Computed values

## the reaction MoH2(EtCp)2(g) + 28 N2O(g) → Mo(s) + 14 CO2(g) + 10 H2(g) + 28 N2(g)
ωB97M-V with measured sublimation enthalpies results
remark: this method missed its lab check
enthalpy of reaction at 298 K: -83.37 eV

## reaction Ru(tmm)(CO)3(g) + 4 HCOOH(g) → Ru(s) + 11 CO(g) + 7 H2(g), tmm: trimethylenemethane
CCSD(T) with measured sublimation enthalpies results
enthalpy of reaction at 298 K: 6.95 eV

## reaction Rh(C2H4)2(acac)(g) + 43/4 O2(g) → Rh(s) + 7 CO2(g) + 2 CO(g) + 15/2 H2O(g), acac: acetylacetonate
ωB97M-V with measured sublimation enthalpies results
remark: this method missed its lab check
enthalpy of reaction at 298 K: -46.18 eV